Simulation summary

Q: What does r2SCAN give for cristobalite-like BPO4 (absolute temperature 300 K)?
A: The median mean free path of heat carriers is 50 nm, the median group speed of heat-conducting phonon modes is 5.4 km s⁻¹ and the τ_median of heat-conducting phonons is 8.9 ps.

Q: What does r2SCAN give for MgHfN2 (R-3m, No. 166) (absolute temperature 300 K)?
A: The median mean free path of heat carriers is 43 nm, the median group speed of heat-conducting phonon modes is 3.8 km s⁻¹ and the τ_median of heat-conducting phonons is 11 ps.

Task: estimate the r2SCAN result for GdCuO2 (P63/mmc) (at 600 K).
Answer: median mean free path of heat carriers 57 nm, median group speed of heat-conducting phonon modes 2.8 km s⁻¹ and τ_median of heat-conducting phonons 18 ps

Task: estimate the r2SCAN+rVV10 result for Ba3Se2S (Immm, No. 71) (absolute temperature 600 K).
Answer: median mean free path of heat carriers 19 nm, median group speed of heat-conducting phonon modes 1.8 km s⁻¹ and τ_median of heat-conducting phonons 9.3 ps

Task: estimate the r2SCAN result for Zn2OSe (I-42d, No. 122) (absolute temperature 300 K).
Answer: median mean free path of heat carriers 94 nm, median group speed of heat-conducting phonon modes 2.4 km s⁻¹ and τ_median of heat-conducting phonons 37 ps

Task: estimate the r2SCAN result for Hf2ZrNi4Bi4 (I-42m, No. 121) (absolute temperature 600 K).
Answer: median mean free path of heat carriers 46 nm, median group speed of heat-conducting phonon modes 2.1 km s⁻¹ and τ_median of heat-conducting phonons 21 ps

Q: What does r2SCAN give for PtSc6O12 (R-3, No. 148) (absolute temperature 600 K)?
A: The median mean free path of heat carriers is 5.0 nm, the median group speed of heat-conducting phonon modes is 3.4 km s⁻¹ and the τ_median of heat-conducting phonons is 1.4 ps.

Q: What does r2SCAN give for K2ZnGe2O6 (C2221) (at 300 K)?
A: The median mean free path of heat carriers is 3.2 nm, the median group speed of heat-conducting phonon modes is 1.9 km s⁻¹ and the τ_median of heat-conducting phonons is 1.8 ps.

Q: What does r2SCAN+U give for β-MnB4O7 (absolute temperature 300 K)?
A: The median mean free path of heat carriers is 130 nm, the median group speed of heat-conducting phonon modes is 5.2 km s⁻¹ and the τ_median of heat-conducting phonons is 19 ps.

Task: estimate the r2SCAN result for Ca5SnS6 (C2/m) (at 300 K).
Answer: median mean free path of heat carriers 15 nm, median group speed of heat-conducting phonon modes 2.8 km s⁻¹ and τ_median of heat-conducting phonons 5.3 ps

Q: What does r2SCAN+U give for GeVO4 (Cmmm, No. 65) (absolute temperature 300 K)?
A: The median mean free path of heat carriers is 37 nm, the median group speed of heat-conducting phonon modes is 4.8 km s⁻¹ and the τ_median of heat-conducting phonons is 7.1 ps.

Task: estimate the r2SCAN+U result for YCrSeO6 (P-31c, No. 163) (absolute temperature 600 K).
Answer: median mean free path of heat carriers 16 nm, median group speed of heat-conducting phonon modes 3.4 km s⁻¹ and τ_median of heat-conducting phonons 4.6 ps